First-principles data

1. Ta₄InTe₄Se₄(001) surface (space group #216), 5.6 Å film: DFT (PBEsol) work function φ 4.6 eV
2. ScInN2 (space group C2/m), (010) surface, 8.2 Å film: DFT-LDA work function φ 4.6 eV
3. Li-Ga compound LiGa₃ (space group #221), (111) slab, 9.3 Å film: DFT (PBE) work function φ 4.0 eV
4. NbWS₃Se, Cl_Se in a sheet, 25% Cl: DFT (r2SCAN) (remark: doubtful) work function φ 5.9 eV
5. RuRhO4 (space group P21/c), (001) surface, 7.7 Å film: DFT (PBE) work function φ 5.4 eV
6. Rh-Co compound RhCo (space group #38), (010) slab, 3.7 Å film: DFT (PBEsol) work function φ 4.9 eV
7. tin germanide (SnGe) (space group #194), (10-10) slab, 10.1 Å film: r2SCAN+SOC work function φ 4.1 eV
8. Mg-Zn compound Mg₂Zn, (001) surface slab, about 14 Å thick: DFT (PBEsol) work function φ 3.4 eV
9. Cr-Fe compound CrFe₂, (10-10) surface slab, about 10 Å thick ({211} on the underlying cubic axes), with Mn for the outermost Fe: DFT (PBEsol) (remark: doubtful) work function φ 4.3 eV
10. titanium monosilicide (TiSi), (100) surface slab, about 7 Å thick, with Hf for the outermost Ti: DFT (PBE) work function φ 3.7 eV
11. W-Mo compound WMo₃ (space group #166), (0001) slab, 5.5 Å film: DFT (PBE) work function φ 4.0 eV
12. rutile-type iridium dioxide(100) surface, 6.7 Å film: DFT (PBEsol) work function φ 6.2 eV